First-principles data

Crystal	Space group	Theory	Result
trigonal AlSnSbO₆(11-22) slab	P312, no. 149	r2SCAN meta-GGA	surface energy σ 1.63 J/m2
tetragonal BaSm₂PdO₅	P4/mbm, no. 127	r2SCAN meta-GGA	a-axis lattice thermal conductivity at room temperature (r2SCAN, phonon BTE) 3.04 W m⁻¹ K⁻¹; lattice contribution to the thermal conductivity along b at room temperature (Boltzmann transport, r2SCAN meta-GGA) 3.04 W m⁻¹ K⁻¹; κ_L along c at room temperature (r2SCAN-BTE) 3.65 W m⁻¹ K⁻¹; phonon mean free path at 50% cumulative lattice thermal conductivity at room temperature (BTE, r2SCAN) 12.1 nm; κ_L (avg., isotopically pure, 300 K, r2SCAN-BTE) 3.28 W m⁻¹ K⁻¹; four-phonon contribution to the total scattering rate of heat-carrying phonons at room temperature (BTE, r2SCAN) 9.0 %
tetragonal AgInSiTe₄	I-4, no. 82	r2SCAN meta-GGA	magnetic moment per atom 0.00 μ_B/atom
tetragonal Hg₂SiSe₄	I-42m, no. 121	r2SCAN meta-GGA	magnetic moment per atom 0.00 μ_B/atom
trigonal ZnHfN₂	P3m1, no. 156	r2SCAN meta-GGA	magnetic moment per atom 0.00 μ_B/atom
hexagonal SrMn(CO₃)₂	P6₃/m, no. 176	r2SCAN+U	cell volume per atom 12.2 Å³/atom
triclinic LaSm₂Th₄N₇	P1, no. 1	r2SCAN meta-GGA	density 10.15 g/cc; signed distance to the hull of all other phases (positive above) 8 meV per atom; density of states at the Fermi level 0.33 per eV per atom
hexagonal SrIn₂P₂	P6₃/mmc, no. 194	ensemble Monte Carlo (on r2SCAN's valleys corrected by HSE06)	average electron transit velocity for the first 50 nm traveled in a 100 kV/cm field 2.08 10⁷ cm/s; electron drift velocity at 100 kV/cm 0.76 10⁷ cm/s